DFT results

crystal & space group & case & theory & remark & enthalpy of formation [eV atom⁻¹] \\
\hline
Ca2Ir2InSn3 & Cm & - & DFT (r2SCAN) & - & -0.62 \\
RhIr$_3$Ru$_2$Zr$_2$ & No. 69 & - & DFT (PBEsol) & - & -0.54 \\
ZnAg$_2$Pt$_6$ & No. 69 & - & MACE-MPA-0 (machine-learned potential) & - & -0.10 \\
InMg$_2$SbO$_6$ & No. 146 & - & DFT (r2SCAN) & - & -2.25 \\
PoBiBr & No. 156 & - & MS2 & doubtful: it includes the strain energy of another functional's geometry & -0.44 \\
Ga$_{13}$CN & No. 160 & - & DFT (LDA) & doubtful: it includes the strain energy of another functional's geometry & 0.14 \\
Zn$_4$CuAu$_2$ & No. 166 & - & hybrid DFT (HSE06) & doubtful: it includes the strain energy of another functional's geometry & -0.18 \\
Ag$_4$Pt & No. 87 & - & PET-OMat-S (machine-learned potential) & - & -0.01 \\
RhPt2Ni5 & I4/mmm & - & r2SCAN+rVV10 & - & -0.06 \\
InCs$_2$Br$_5$ & No. 107 & - & DFT (r2SCAN) & - & -1.69 \\
Cd$_2$Rb$_2$OSe$_2$ & No. 12 & - & hybrid DFT (HSE06) & - & -1.08 \\
SnCa$_2$Ba & No. 63 & - & DFT (PBEsol) & - & -0.49 \\
TaBa$_3$N$_3$ & No. 63 & - & PET-MAD-S 1.6+D3(BJ) (machine-learned potential) & - & -1.05 \\
SnSiC4N8 & P-43m & - & PET-MAD-S 1.6 (machine-learned potential) & - & 0.05 \\
Ta₂Mo₄RuIr & Pmmm & - & DFT (LDA) & - & -0.14 \\
GeBi2S4 & R-3m & sheet, 1 layer & hybrid DFT (HSE06) & doubtful: it includes the strain energy of another functional's geometry & -0.27 \\
Co$_3$Ru$_5$Ge$_2$Si$_6$ & No. 99 & - & hybrid DFT (HSE06) & doubtful & -0.53 \\
V$_3$AsN & No. 63 & - & r2SCAN+D3(BJ)-ATM & - & -0.88 \\
Ga2In6Sb5PAs2 & Cm & - & DFT (r2SCAN) & - & -0.25 \\
HfAu5 & C2/m & - & r2SCAN+SOC & doubtful: it includes the strain energy of another functional's geometry & -0.31 \\
La$_5$NO$_2$S$_4$ & No. 12 & - & DFT (r2SCAN) & - & -2.85 \\
Cd$_4$Ca$_3$SrP$_6$ & No. 8 & - & hybrid DFT (HSE06) & - & -0.78 \\
BaW3Se3 & P63/m & - & DFT (r2SCAN) & - & -0.72 \\
Ni$_2$Pd$_2$TiHf$_2$As$_4$ & No. 6 & - & PET-OMat-S (machine-learned potential) & - & -0.73 \\